With r2SCAN+DMFT at 600 K with a fixed double counting and no 4f levels on trivalent Ce, paramagnetic, from the conductivity under 0.5 eV, we obtain for orthorhombic Ga8Fe2Ce [Pbam, #55] a plasma energy of the conductivity under 0.5 eV by DMFT of 3.12 eV.
Calculations on Ti2GaN [P63/mmc] (double counting: following, bands: r2scan, kelvin: 600, wavelength: 5000) with r2SCAN+DMFT at 600 K with no U on the anions, paramagnetic, from the conductivity under 0.5 eV yield a plasma energy of the conductivity under 0.5 eV by DMFT of 3.94 eV.
With r2SCAN+DMFT at 600 K with no U on the anions, paramagnetic, from the conductivity under 0.5 eV, we obtain for monoclinic IrYO4 [P21/c, #14] (remark: as a metal, which may be false) a plasma energy of the conductivity under 0.5 eV by DMFT of 2.44 eV.